Calculated properties

gas-phase dissociative electron attachment e⁻ + ZnCl(NMe2) → Zn(NMe2) + Cl⁻
functional: r²SCAN-D4//ωB97X-D3(BJ)
remark: not checked against measurements
E$_{th}$ (thermochemical, 0 K): 0.96 eV

gas-phase dissociative electron attachment e⁻ + GaMe3(CO) → GaMe2(CO) + CH3⁻
functional: ωB97M-V//ωB97X-D3(BJ)
remark: not checked against measurements
E$_{th}$ (thermochemical, 0 K): 3.01 eV

gas-phase dissociative ionization e⁻ + GeCl3(OSiMe3) → GeCl2(OSiMe3) + Cl⁺ + 2 e⁻
functional: ωB97M-V//ωB97X-D3(BJ)
remark: not checked against measurements
E$_{th}$ (thermochemical, 0 K): 16.89 eV

the gas-phase dissociative ionization e⁻ + SiH2Br2 → SiHBr2 + H⁺ + 2 e⁻
functional: CCSD(T)//ωB97X-D3(BJ)
remark: not checked against measurements
E$_{th}$ (thermochemical, 0 K): 17.42 eV

gas-phase electron-impact dissociative ionization Al(OH$_2$) + e⁻ → Al⁺ + H$_2$O + 2e⁻
functional: PBE0-D3(BJ)//ωB97X-D3(BJ)
remark: not checked against measurements; a structure keeps a stray imaginary mode; the neutral has a lower form
E$_{th}$ (thermochemical, 0 K): 6.46 eV

gas-phase dissociative electron attachment e⁻ + InCl2(NEt2) → InCl2⁻ + NEt2
functional: ωB97M-V//ωB97X-D3(BJ)
remark: not checked against measurements
E$_{th}$ (thermochemical, 0 K): -0.93 eV

gas-phase dissociative electron attachment e⁻ + Si(OMe)2(OEt) → Si(OMe)(OEt) + OCH3⁻
functional: B2GP-PLYP-D3(BJ)//ωB97X-D3(BJ)
remark: not checked against measurements
E$_{th}$ (thermochemical, 0 K): 1.36 eV

electron-induced dipolar dissociation (DD) of an isolated TaBr molecule into Ta⁺ and Br⁻
functional: PBE0-D3(BJ)//ωB97X-D3(BJ)
remark: not checked against measurements; includes a large, rough spin-orbit shift; a ground state's spin is unsure; an atom's spin-orbit lowering may be too small
E$_{th}$ (thermochemical, 0 K): 7.77 eV

electron-impact ion-pair formation from gas-phase MoCl$_2$(CO) producing MoCl$_2$⁻ and CO⁺
functional: PBE0-D3(BJ)//ωB97X-D3(BJ)
remark: not checked against measurements; a ground state's spin is unsure
E$_{th}$ (thermochemical, 0 K): 12.81 eV

dissociative ionization of gas-phase BH(CO) by electron impact to give B(CO)⁺ + H + 2e⁻
functional: B2GP-PLYP-D3(BJ)//ωB97X-D3(BJ)
remark: not checked against measurements
E$_{th}$ (thermochemical, 0 K): 13.03 eV

gas-phase ion-pair formation e⁻ + Ni(EtCp)(OH) → Ni(EtCp)⁺ + OH⁻ + e⁻
functional: r²SCAN-D4//ωB97X-D3(BJ)
remark: not checked against measurements; a ground state's spin is unsure
E$_{th}$ (thermochemical, 0 K): 9.13 eV

gas-phase dissociative ionization e⁻ + Si(allyl)F3 → SiF3⁺ + allyl + 2 e⁻
functional: CCSD(T)//ωB97X-D3(BJ)
remark: not checked against measurements
E$_{th}$ (thermochemical, 0 K): 12.72 eV

electron-induced dipolar dissociation of gaseous GeF$_2$(OH)$_2$ into GeF$_2$(OH)⁺ and OH⁻
functional: CCSD(T)//ωB97X-D3(BJ)
remark: not checked against measurements
E$_{th}$ (thermochemical, 0 K): 11.95 eV

Y(OH) + O⁺ + 2e⁻ channel in the electron ionization of gas-phase YO(OH)
functional: ωB97M-V//ωB97X-D3(BJ)
remark: not checked against measurements
E$_{th}$ (thermochemical, 0 K): 19.78 eV

the gas-phase ion-pair formation e⁻ + MoCl3(NEt2) → MoCl3⁻ + NEt2⁺ (rearranged) + e⁻
functional: PBE0-D3(BJ)//ωB97X-D3(BJ)
remark: not checked against measurements
E$_{th}$ (thermochemical, 0 K): 5.63 eV

the gas-phase dissociative electron attachment e⁻ + MgF(NH2) → Mg(NH2) + F⁻
functional: CCSD(T)//ωB97X-D3(BJ)
remark: not checked against measurements
E$_{th}$ (thermochemical, 0 K): 2.80 eV

gas-phase dissociative ionization e⁻ + AcOMe → CH3CO + OCH3⁺ (rearranged) + 2 e⁻, parent molecule: methyl acetate
functional: B2GP-PLYP-D3(BJ)//ωB97X-D3(BJ)
remark: this method's mean absolute error is over its lab check's limit
E$_{th}$ (thermochemical, 0 K): 11.36 eV

dipolar dissociation (DD) channel e⁻ + TaF$_3$(OH) → F⁻ + [TaF$_2$(OH)]⁺ + e⁻ (gas phase)
functional: PBE0-D3(BJ)//ωB97X-D3(BJ)
remark: not checked against measurements
E$_{th}$ (thermochemical, 0 K): 9.92 eV

gas-phase dissociative electron attachment e⁻ + GaCpCl2 → GaCl2⁻ + Cp
functional: ωB97M-V//ωB97X-D3(BJ)
remark: not checked against measurements
E$_{th}$ (thermochemical, 0 K): -0.53 eV

gas-phase dissociative electron attachment e⁻ + Rh(NMe2) → Rh⁻ + NMe2
functional: B2GP-PLYP-D3(BJ)//ωB97X-D3(BJ)
remark: not checked against measurements; an atom's spin-orbit lowering may be too small
E$_{th}$ (thermochemical, 0 K): 1.23 eV

gas-phase dissociative ionization e⁻ + Zr(OMe)4 → Zr(OMe)3 + OCH3⁺ (rearranged) + 2 e⁻
functional: B2GP-PLYP-D3(BJ)//ωB97X-D3(BJ)
remark: not checked against measurements
E$_{th}$ (thermochemical, 0 K): 12.09 eV

H⁻ + Co channel in DEA to gaseous CoH
functional: PBE0-D3(BJ)//ωB97X-D3(BJ)
remark: not checked against measurements
E$_{th}$ (thermochemical, 0 K): 1.91 eV

gas-phase dissociative attachment (e + SnH$_3$(NCO) → NCO⁻ + SnH$_3$)
functional: B2GP-PLYP-D3(BJ)//ωB97X-D3(BJ)
remark: not checked against measurements
E$_{th}$ (thermochemical, 0 K): 0.43 eV

gas-phase ion-pair formation e⁻ + GeCl3(acac) → GeCl2(acac)⁺ + Cl⁻ + e⁻, acac: acetylacetonato
functional: PBE0-D3(BJ)//ωB97X-D3(BJ)
remark: not checked against measurements
E$_{th}$ (thermochemical, 0 K): 5.81 eV

the gas-phase dissociative electron attachment e⁻ + GaMe(nPr) → Ga(nPr) + CH3⁻
functional: r²SCAN-D4//ωB97X-D3(BJ)
remark: not checked against measurements
E$_{th}$ (thermochemical, 0 K): 1.62 eV

gas-phase dissociative ionization e⁻ + AlCpCl → AlCp + Cl⁺ + 2 e⁻
functional: CCSD(T)//ωB97X-D3(BJ)
remark: not checked against measurements
E$_{th}$ (thermochemical, 0 K): 15.60 eV

gas-phase dissociative ionization e⁻ + AlMeF2 → AlF2⁺ + CH3 + 2 e⁻
functional: ωB97M-V//ωB97X-D3(BJ)
remark: not checked against measurements
E$_{th}$ (thermochemical, 0 K): 12.30 eV

the gas-phase dissociative electron attachment e⁻ + AlBr2I → AlBr2 + I⁻
functional: PBE0-D3(BJ)//ωB97X-D3(BJ)
remark: not checked against measurements
E$_{th}$ (thermochemical, 0 K): 0.37 eV

gas-phase dissociative ionization e⁻ + RhCp(CO)(py) → Rh(CO)(py)⁺ + Cp + 2 e⁻, py: pyridine
functional: r²SCAN-D4//ωB97X-D3(BJ)
remark: not checked against measurements; a ground state's spin is unsure
E$_{th}$ (thermochemical, 0 K): 9.70 eV

gas-phase electron-impact dissociative ionization GeH + e⁻ → Ge⁺ + H + 2e⁻
functional: PBE0-D3(BJ)//ωB97X-D3(BJ)
remark: not checked against measurements
E$_{th}$ (thermochemical, 0 K): 10.56 eV

gas-phase dissociative electron attachment e⁻ + MoPhF5 → MoF5⁻ + Ph
functional: ωB97M-V//ωB97X-D3(BJ)
remark: not checked against measurements
E$_{th}$ (thermochemical, 0 K): -2.02 eV

the gas-phase ion-pair formation e⁻ + AsO2F → AsOF⁺ + O⁻ + e⁻
functional: PBE0-D3(BJ)//ωB97X-D3(BJ)
remark: not checked against measurements
E$_{th}$ (thermochemical, 0 K): 12.42 eV